DFT results

- BaVO2H (#47), N atom occupying an O lattice site, 1 in 12: GGA-PBEsol energy of substitution 2.75 eV
- dihafnium sulfide (#164), Mo atom occupying a Hf lattice site, 1 in 18: r2SCAN+SOC (remark: doubtful: it includes the strain energy of another functional's geometry) energy of substitution 2.32 eV
- GaAl7P3As5 (Pm), Zn substituting for Al (site 6 of 7), 1 in 14: PET-MAD-S 1.6 (machine-learned potential) energy of substitution 0.97 eV
- 1T-VSe2 (P-3m1), Ge substituting for Se, 1 in 18: r2SCAN+D3(BJ) (remark: doubtful: it includes the strain energy of another functional's geometry) energy of substitution 2.12 eV
- Mg8Ga (#139), Sn atom occupying a Ga lattice site, 1 in 8: r²SCAN energy of substitution -0.24 eV
- rhombohedral graphite (carbon) (#166), substitutional Ge impurity, 1 in 50: rVV10 energy of substitution 5.56 eV
- auricupride (AuCu3), Ag atom occupying a Cu lattice site, 1 in 24: LDA (remark: doubtful: it includes the strain energy of another functional's geometry) energy of substitution 0.32 eV
- ScGaAlN3 (Cmc21), Mg substituting for Sc, 1 in 4: r²SCAN energy of substitution 3.60 eV
- germanium carbide (#156), B atom occupying a C lattice site (site 4 of 5), 1 in 15: r²SCAN energy of substitution 0.92 eV
- ordered ZnS0.625Se0.375 (#25), As atom occupying a Se lattice site (site 2 of 2), 1 in 6: vdW-DF-cx (remark: doubtful: it includes the strain energy of another functional's geometry) energy of substitution 2.04 eV
- MgCu2SnTe4 (#121), Hf atom occupying a Sn lattice site, 1 in 4: r2SCAN+SOC energy of substitution -1.10 eV
- CuInSiTe4 (#82), Mn atom occupying a Cu lattice site, 1 in 5: r²SCAN (remark: doubtful) energy of substitution 0.22 eV